compound & case & method & r_H–I (forming bond) [Å] & Mayer bond order of the incipient H···I bond \\
\hline
saddle point for the gas-phase SiH$_2$FI + HF → SiH$_2$F$_2$ + HI protonolysis reaction & singlet path & ωB97X-D3(BJ) & 2.13 & 0.27 \\
the transition state of the gas-phase protolysis MoO2I2 + (CH3)3CNH2 → MoO2((CH3)3CNH)I + HI & singlet path & ωB97X-D3(BJ) & 1.86 & 0.72 \\